Calculated properties

When cubic potassium hexabromostannate(IV) [Fm-3m] (+0.8% biaxial strain in the (001) plane) is calculated with PBE0@PBE, the calculated band gap E_g is 2.99 eV.